DFT results

tetragonal IrAcAsO in P4/nmm, no. 129; r²SCAN; EFG tensor eigenvalue V$_{zz}$ for Ir -1.06 ×10²¹ V/m²; asymmetry parameter η of the Ir EFG tensor 0.00; Ir quadrupolar coupling magnitude 20.8 MHz; highest NQR transition frequency for Ir 10.4 MHz
rhombohedral Ba$_{7}$BiB$_{6}$O$_{18}$ in R-3, no. 148; r²SCAN; energy above the ground-state hull 0.0 meV per atom; cohesive energy per atom 6.11 eV/atom; SOC-corrected formation energy -2.816 eV/atom
non-crystalline Se$_{79}$Sb$_{21}$; r²SCAN+rVV10; high-frequency dielectric constant ε$_{∞}$ 8.63; static dielectric constant ε$_{0}$ 14.5
ZnSnAs$_{2}$(101)/AgGaSe$_{2}$(101); r²SCAN+rVV10; interface dipole energy -0.30 eV
cubic Ga$_{5}$Sc$_{3}$O$_{12}$ in Ia-3d, no. 230, antisite Ga on the Sc sublattice, under the most favorable growth conditions for the defect; r²SCAN with HSE06 band edges; formation energy at the VBM for charge state +3 -0.68 eV; formation energy at the VBM for charge state +1 0.30 eV
Sr2Ga in C2/m; r²SCAN; net magnetization 0.0 Bohr magnetons per atom
Cs3KHg2Cl8 in P-3m1; r²SCAN+rVV10; EFG tensor eigenvalue V$_{zz}$ for Hg -20.8 ×10²¹ V/m²; asymmetry parameter η of the Hg EFG tensor 0.00
tetragonal AuPtSr$_{4}$ in P4/mmm, no. 123; r²SCAN; EFG tensor eigenvalue V$_{zz}$ for Pt 0.54 ×10²¹ V/m²; asymmetry parameter η of the Pt EFG tensor 0.00
Ca3Al3NbSi2O14 in P321, Ti on Nb's site; r²SCAN with HSE06 band edges (remark: further charges may be stable); (0/−) defect level above the top of the valence band 1.68 eV; (0/−) defect level below the bottom of the conduction band 3.92 eV
orthorhombic RhY$_{3}$N in Cmcm, no. 63; r²SCAN; heat of formation -1.1 eV/atom
non-crystalline Ge$_{48}$Se$_{27}$In$_{13}$Te$_{12}$; r²SCAN (remark: a learned potential made the glass); static dielectric constant ε$_{0}$ 24.530
Au2SnTe in P21/m, 197Au Mössbauer spectrum; r²SCAN+rVV10; Au quadrupole splitting 2.26 mm/s; EFG tensor eigenvalue V$_{zz}$ for Au 19.9 ×10²¹ V/m²; asymmetry parameter η of the Au EFG tensor 0.66
triclinic Ag$_{2}$CaF$_{6}$ in P-1, no. 2; r²SCAN+rVV10; heat of formation -2.3 eV/atom
Sr3Au6Sn2Si in P-3m1, 197Au Mössbauer spectrum; r²SCAN; Au quadrupole splitting -3.31 mm/s; EFG tensor eigenvalue V$_{zz}$ for Au -31.0 ×10²¹ V/m²; asymmetry parameter η of the Au EFG tensor 0.20
orthorhombic Fe$_{6}$TaTi$_{5}$ in Cmmm, no. 65; r²SCAN+SOC; magnetic anisotropy energy density 0.045 MJ/m³; MCA energy 0.0040 meV per magnetic atom
monoclinic Sr$_{2}$TiO$_{9}$P$_{2}$ in Cc, no. 9, Al incorporated on the Ti sublattice; r²SCAN with HSE06 band edges (remark: further charges may be stable); classical ΔE$_{b}$ for nonradiative electron capture at charge 0 0.21 eV